Calculated properties

NiAl (Pm-3m), dissolved Sb, rich limits from the elemental reference phases or the onset of spontaneous vacancy formation, neglecting secondary compound phases by RPBE on r²SCAN geometries (remark: the same calculation in r2SCAN missed its lab check; this route is in doubt) → equilibrium activation energy Q for diffusion via Al vacancies in the Ni-rich limit, measured from its lowest-energy site 2.18 eV, activation energy for Al-vacancy-mediated diffusion at equilibrium under Al-rich conditions, referenced to the most stable site 3.22 eV
Ni2Al3 (P-3m1), dissolved Sc, rich limits from the elemental reference phases or the onset of spontaneous vacancy formation, neglecting secondary compound phases by optB86b-vdW on r²SCAN geometries (remark: the same calculation in r2SCAN missed its lab check; this route is in doubt) → equilibrium activation energy Q for diffusion via Al vacancies in the Ni-rich limit, measured from its lowest-energy site 2.45 eV, activation energy for Al-vacancy-mediated diffusion at equilibrium under Al-rich conditions, referenced to the most stable site 3.48 eV
AuAl2 (Fm-3m), dissolved Pd, rich limits from the elemental reference phases or the onset of spontaneous vacancy formation, neglecting secondary compound phases by optB86b-vdW on r²SCAN geometries (remark: the same calculation in r2SCAN missed its lab check) → equilibrium activation energy Q for diffusion via Al vacancies in the Au-rich limit, measured from its lowest-energy site 2.25 eV, activation energy for Al-vacancy-mediated diffusion at equilibrium under Al-rich conditions, referenced to the most stable site 4.89 eV
PtAl2 (Fm-3m), dissolved Na, rich limits from the elemental reference phases or the onset of spontaneous vacancy formation, neglecting secondary compound phases by PBEsol on r²SCAN geometries (remark: the same calculation in r2SCAN missed its lab check) → equilibrium activation energy Q for diffusion via Al vacancies in the Pt-rich limit, measured from its lowest-energy site 1.80 eV, activation energy for Al-vacancy-mediated diffusion at equilibrium under Al-rich conditions, referenced to the most stable site 3.30 eV
RhAl (Pm-3m), dissolved Ni, rich limits from the elemental reference phases or the onset of spontaneous vacancy formation, neglecting secondary compound phases by RPBE on r²SCAN geometries (remark: the same calculation in r2SCAN missed its lab check) → equilibrium activation energy Q for diffusion via Al vacancies in the Rh-rich limit, measured from its lowest-energy site 2.73 eV, activation energy for Al-vacancy-mediated diffusion at equilibrium under Al-rich conditions, referenced to the most stable site 6.26 eV
OsAl (Pm-3m), dissolved Ta, rich limits from the elemental reference phases or the onset of spontaneous vacancy formation, neglecting secondary compound phases by r²SCAN (remark: this method missed its lab check) → equilibrium activation energy Q for diffusion via Al vacancies in the Os-rich limit, measured from its lowest-energy site 7.44 eV, activation energy for Al-vacancy-mediated diffusion at equilibrium under Al-rich conditions, referenced to the most stable site 8.33 eV